Computed values

GaAs, H interstitial (H_i), charge 0, spin 1/2, about C3v symmetry, nucleus: As with 4 Ga at 2.43 to 2.46 Å, 3.63 Å from the atom with the most spin, mean of 3 alike | PBEsol on HSE06 geometries (remark: this charge is never the stable one) | quadrupole coupling eQVzz/h of ⁷⁵As: -11.1 MHz | net spin on the atom (in its Voronoi cell): 0.013 electrons